{"compound": "SrBiCuS3", "space_group": "Cmcm", "method": "BLYP", "remark": "doubtful", "mean electron mass [electron masses]": 0.36}
{"compound": "InGa3P3As", "space_group": "Cm", "method": "PBEsol", "mean electron mass [electron masses]": 0.08}
{"compound": "InGaAl2Sb4", "space_group": "P-4m2", "method": "PBE+D3(BJ)", "mean electron mass [electron masses]": 0.03}
{"compound": "GeSi5", "space_group": "Pmma", "system": "1.5 GPa", "method": "GFN1-xTB (tight binding)", "mean electron mass [electron masses]": 0.34}
{"compound": "Hf2SnO6", "space_group": "P-3m1", "method": "PBE", "mean electron mass [electron masses]": 0.63}
{"compound": "InGa2Al2P5", "space_group": "Imm2", "system": "(010) in-plane biaxial strain of -3.6%", "method": "LDA", "mean electron mass [electron masses]": 0.37}
{"compound": "HfZr2TiO8", "space_group": "Pm", "method": "PBEsol", "mean electron mass [electron masses]": 1.18}
{"compound": "Cu2InAlO4", "space_group": "C2/m", "system": "uniaxially strained by +1.6% along [010]", "method": "LDA", "mean electron mass [electron masses]": 0.54}
{"compound": "stephanite (Ag5SbS4)", "system": "(010) in-plane biaxial strain of -1%", "method": "PBEsol", "mean electron mass [electron masses]": 0.48}
{"compound": "α-cristobalite-like CO2", "space_group": "P41212", "method": "r²SCAN", "mean electron mass [electron masses]": 0.92}
{"compound": "SrMgTi2O6", "space_group": "P4mm", "method": "PBEsol", "remark": "doubtful", "mean electron mass [electron masses]": 0.71}
{"compound": "defect chalcopyrite mercury gallium selenide", "space_group": "I-4", "system": "uniaxially strained by -0.75% along [001]", "method": "LDA", "mean electron mass [electron masses]": 0.10}
{"compound": "NaNS2", "space_group": "Imm2", "method": "PBE", "mean electron mass [electron masses]": 1.71}
{"compound": "LiScF4", "space_group": "R-3m", "method": "PBE", "remark": "doubtful", "mean electron mass [electron masses]": 8.00}
{"compound": "Mg4Cd4S5Se3", "space_group": "R3m", "system": "in the Mg4Zn4S5Se3 lattice", "method": "PBE", "mean electron mass [electron masses]": 0.20}
{"compound": "ZrSiC2", "space_group": "P3m1", "method": "PBEsol", "remark": "doubtful", "mean electron mass [electron masses]": 0.79}
{"compound": "TaNbBi2O10", "space_group": "Pm", "system": "in the TaNbV2O10 lattice", "method": "PBEsol", "mean electron mass [electron masses]": 0.60}
{"compound": "La2Sc2InGa2N7", "space_group": "Imm2", "method": "r²SCAN", "mean electron mass [electron masses]": 0.83}
{"compound": "GeBiSb3Te7", "space_group": "P3m1", "method": "rev-vdW-DF2", "remark": "doubtful: the gap is so narrow that the bands may be inverted", "mean electron mass [electron masses]": 0.10}
{"compound": "hafnium orthosilicate", "space_group": "Cmmm", "system": "shear strain of +1.5% between the [010] and [100] directions", "method": "PBE", "mean electron mass [electron masses]": 0.53}
{"compound": "Sc2Sb2S3Se3", "space_group": "R3m", "system": "1 GPa", "method": "PBE+D3(BJ)", "mean electron mass [electron masses]": 0.88}
{"compound": "SnSi2O6", "space_group": "C222", "method": "GLLB-SC", "mean electron mass [electron masses]": 0.71}
{"compound": "LuGaYN3", "space_group": "Imm2", "system": "9 GPa", "method": "PBE", "mean electron mass [electron masses]": 0.33}
{"compound": "Mg2ZnO3", "space_group": "P-6m2", "method": "r²SCAN", "mean electron mass [electron masses]": 0.33}